crystal & case & theory & remark & bond cleavage energy at 0 K [eV] \\
\hline
gas-phase dissociation MgCp(NCO) → Mg(NCO) + Cp & - & ωB97M-V//ωB97X-D3(BJ) & not checked against measurements & 3.66 \\
the gas-phase dissociation GaCl2(NHtBu) → GaCl(NHtBu) + Cl & - & r²SCAN-D4//ωB97X-D3(BJ) & not checked against measurements & 4.26 \\
the gas-phase dissociation GaH2Cl → GaH2 + Cl & - & CCSD(T)//ωB97X-D3(BJ) & not checked against measurements & 4.56 \\
gas-phase dissociation GaMe2(OH2) → GaMe2 + H2O & - & B2GP-PLYP-D3(BJ)//ωB97X-D3(BJ) & not checked against measurements & 0.29 \\
gas-phase dissociation nacnac → CH3NCCHC(CH3)NCH3 + CH3 & parent molecule: the neutral radical of the N,N'-dimethyl-2,4-pentanediiminato ligand & r²SCAN-D4//ωB97X-D3(BJ) & not checked against measurements & 1.62 \\
the gas-phase dissociation GaMe2(NEt2) → GaMe2 + NEt2 & - & B2GP-PLYP-D3(BJ)//ωB97X-D3(BJ) & not checked against measurements & 3.47 \\
gas-phase dissociation Mo(NtBu)(NH2) → Mo(NtBu) + NH2 & - & B2GP-PLYP-D3(BJ)//ωB97X-D3(BJ) & not checked against measurements; a ground state's spin is unsure; spin-contaminated & 4.06 \\
the gas-phase dissociation Zr(vinyl)Cl3 → ZrCl3 + C2H3 & - & PBE0-D3(BJ)//ωB97X-D3(BJ) & not checked against measurements & 3.31 \\
the gas-phase dissociation ZrCpH2 → ZrCpH + H & - & PBE0-D3(BJ)//ωB97X-D3(BJ) & not checked against measurements & 2.83 \\
gas-phase dissociation SiH(NHtBu)2 → Si(NHtBu)2 + H & - & r²SCAN-D4//ωB97X-D3(BJ) & not checked against measurements & 1.90 \\
the gas-phase dissociation MoFCl5 → MoFCl4 + Cl & - & B2GP-PLYP-D3(BJ)//ωB97X-D3(BJ) & not checked against measurements & 1.63 \\
gas-phase bond fission of Nb(O)H2 yielding Nb(O)H + H & - & ωB97M-V//ωB97X-D3(BJ) & not checked against measurements & 2.91 \\